Task: estimate the ωB97M-V with measured sublimation enthalpies result for the reaction Rh(acac)3(g) + 57/4 O2(g) → Rh(s) + 9 CO2(g) + 6 CO(g) + 21/2 H2O(g) (acac: acetylacetonate) (remark: this method missed its lab check).
Answer: reaction enthalpy at 298 K -57.26 eV

Task: estimate the ωB97M(2) with measured sublimation enthalpies result for the reaction Ru(cymene)(chd)(g) → Ru(s) + cyclo[C(C(CH2)(CH3))CHCHC(CH3)CHCH](g) + C6H6(g) + 2 H2(g) (chd: 1,3-cyclohexadiene, cymene: p-cymene) (remark: the same calculation in ωB97M-V missed its lab check).
Answer: reaction enthalpy at 298 K 0.96 eV

Q: What does CCSD(T) with measured sublimation enthalpies give for the net deposition reaction MoCl4 (g) + 4⁄3 NH3 (g) -> Mo (s) + 2⁄3 N2 (g) + 4 HCl (g)?
A: The reaction enthalpy at 298 K is 0.02 eV.

Q: What does ωB97M(2) with measured sublimation enthalpies give for the reaction Ir(MeCp)(cod)(g) + 9/2 chd(g) → Ir(s) + 9/2 C6H6(g) + 7 C2H4(g) (chd: 1,3-cyclohexadiene, cod: 1,5-cyclooctadiene) (remark: the same calculation in ωB97M-V missed its lab check)?
A: The reaction enthalpy at 298 K is 1.74 eV.